DFT results

Cl2Li5N [R-3m, No. 166] / MACE-MPA-0 (machine-learned potential) / atomic volume 13.6 Å^3/atom
Au3KRb2Sb2 [R-3m, No. 166] / r2SCAN+D3(BJ) / mixing energy relative to Rb3Au3Sb2 and K3Au3Sb2 in the R-3m structure 20.01 meV atom⁻¹
WMo3Se5Te3 [P3m1], neutral H interstitial, 36-atom cell / DFT (LDA) / calculated energy gap between occupied and unoccupied states 0.000 eV
AgMgN(010) slab [Pnma, No. 62], film thickness 7.1 Å / vdW-DF-C09 (remark: doubtful) / electronic DOS in a window of about ±0.2 eV centered on the Fermi energy 0.180 states/eV per atom
Mo4SSe7 [Cm, No. 8], two-dimensional (2D) nanosheet, 1 layer thick / DFT (LDA) (remark: doubtful) / ionization energy 5.59 eV
CGeSi2(11-20) slab [R3m, No. 160], film thickness 8.5 Å / DFT-r2SCAN / WF 4.64 eV
ZrP2 [Pnma], (010) surface, 3.5 Å film / DFT-PBE / WF 4.48 eV
Cd4SSeTe2 [Pm, No. 6], neutral Te on the S site (TeS), 32 atoms per supercell / DFT-PBEsol / average outward movement of the atoms coordinating the defect site 0.222 Å / largest host-atom relaxation distance 0.233 Å
HfSe4Zr [P-3m1, No. 164], substitutional Br impurity at the Se site (BrSe) (site 1 of 4), 1 of 24 replaced / rev-vdW-DF2 / ΔE_sub -0.45 eV
AsBGaSb(11-20) slab [R3m, No. 160], film thickness 3.8 Å / DFT (LDA) / ionization energy 5.37 eV
Ge2SeSnTe2 [Cm, No. 8], substitutional In impurity at the Ge site (InGe) (site 1 of 2), 1 of 8 replaced / DFT (LDA) / calculated energy gap between occupied and unoccupied states 0.000 eV
AsPS3 [P21/c, No. 14], two-dimensional (2D) nanosheet, 1 layer thick / HSE06@PBE / electron affinity χ 3.38 eV
MoTe4W [Pmn21, No. 31] / PBE+D3(BJ) / atomic volume 24.6 Å^3/atom
AlRu2Ta [P4/mmm, No. 123], substitutional Ag impurity at the Ru site (AgRu), 1 of 16 replaced / DFT-PBEsol / ΔE_sub 2.27 eV
Al4Li9 [P-1, No. 2], substitutional Hg impurity at the Al site (HgAl) (site 1 of 2), 1 of 8 replaced / DFT-PBE / electronic DOS in a window of about ±0.4 eV centered on the Fermi energy 0.288 states/eV per atom
cubic F6K2Si(110) slab, film thickness 11.4 Å / DFT-PBEsol / surface energy γ 0.18 J/m2